First-principles data

With GW (G0W0 from PBEsol), we obtain for C8H2Cl4O4 (C2/m) a theoretical minimum direct energy gap of 6.012 eV.
With HSE06, we obtain for Ge$_4$O$_5$Sn (I4) a theoretical minimum direct energy gap of 1.548 eV.
Calculations on In$_2$Pb$_2$Po$_2$S$_3$ (P$\bar{3}$m1) (+1.6% biaxial strain in the (0001) plane) with HSE06 yield a theoretical minimum direct energy gap of 0.376 eV.
Calculations on yttrium lutetium oxide (YLuO$_3$) (Pnma) (+1.5% biaxial strain in the (100) plane) with r²SCAN yield a theoretical minimum direct energy gap of 4.756 eV.
With HSE06, we obtain for AsGa$_3$N$_2$ (R3) (at 4.5 GPa) a theoretical minimum direct energy gap of 0.683 eV.
As measured, unstrained SeSn (orthorhombic, Pnma) has a smallest direct gap of 1.2 eV (300 K). Calculations on α-SeSn (+0.75% uniaxial strain along [001]) with rev-vdW-DF2 yield a theoretical minimum direct energy gap of 0.722 eV.
When unstrained SnTe (Fm-3m) is measured, the band gap is 0.18 eV. Calculations on tin telluride (SnTe) (Pnma) (+5.4% shear strain between [010] and [001]) with LDA (remark: doubtful: the gap is so narrow that the bands may be crossed or inverted) yield a theoretical minimum direct energy gap of 0.463 eV.
With PBEsol+U, we obtain for copper gallium titanium oxide (CuGaTi$_2$O$_6$) (R3) a theoretical minimum direct energy gap of 1.768 eV.